{"formula": "orthorhombic Cs2HgClBr3", "sg": "Immm, orthorhombic", "xc": "optB88-vdW", "formation energy [eV/atom]": -1.56}
{"formula": "monoclinic Ca3Sn2PbTe6", "sg": "C2/m, monoclinic", "xc": "DFT-LDA", "formation energy [eV/atom]": -1.04}
{"formula": "tetragonal Sr2ZnGa3Al4", "sg": "P-4m2, tetragonal", "xc": "vdW-DF-C09", "formation energy [eV/atom]": -0.40}
{"formula": "In3GaN2As2", "sg": "P3m1", "xc": "mBEEF", "formation energy [eV/atom]": -0.02}
{"formula": "rhombohedral PbSi6C2Ge5", "sg": "R3m, rhombohedral", "xc": "DFT-LDA", "formation energy [eV/atom]": 0.34}
{"formula": "orthorhombic Sc2NiSb", "sg": "Amm2, orthorhombic", "xc": "r2SCAN-L", "formation energy [eV/atom]": -0.69}
{"formula": "SrScS2Cl", "sg": "C2/m", "xc": "PET-MAD-S 1.6 (machine-learned potential)", "formation energy [eV/atom]": -2.30}
{"formula": "rhombohedral NaLiSn2Br6", "sg": "R3, rhombohedral", "xc": "GGA-PBEsol", "formation energy [eV/atom]": -1.20}
{"formula": "orthorhombic Mg3Hf3Cu3ZnIn2", "sg": "Imm2, orthorhombic", "xc": "GGA-PBEsol", "formation energy [eV/atom]": -0.09}
{"formula": "Na3BiSe4", "sg": "I-42m", "xc": "SCAN", "remark": "doubtful: it includes the strain energy of another functional's geometry", "formation energy [eV/atom]": -0.68}
{"formula": "hexagonal Zr5VC2N4", "sg": "P-6m2, hexagonal", "xc": "r²SCAN", "formation energy [eV/atom]": -1.34}
{"formula": "Ni6Zn2N", "sg": "Fm-3m", "xc": "rev-vdW-DF2", "formation energy [eV/atom]": -0.22}